tetragonal NW2 (space group I41/amd), freestanding [110]-oriented nanowire, 0.48 nm in diameter,, modeled as a periodic W6N3 cell of 9 atoms / DFT-r2SCAN / proportion of bulk bonds up to 2.53 Å long missing from the unrelaxed as-cut structure 39 % / fraction of atoms with CN < CN_bulk in the ideal bulk-truncated structure 89 %
orthorhombic Si2Ti (space group Cmcm), freestanding [001]-oriented nanowire, 0.45 nm in diameter,, modeled as a periodic TiSi3 cell of 4 atoms / DFT-r2SCAN / proportion of bulk bonds up to 3.1 Å long missing from the unrelaxed as-cut structure 53 % / fraction of atoms with CN < CN_bulk in the ideal bulk-truncated structure 100 %
Ti (space group P63/mmc), free-standing 0.59 nm diameter [10-10] nanowire, 8 atoms per repeat / DFT-r2SCAN / proportion of bulk bonds up to 3.45 Å long missing from the unrelaxed as-cut structure 46 % / fraction of atoms with CN < CN_bulk in the ideal bulk-truncated structure 100 %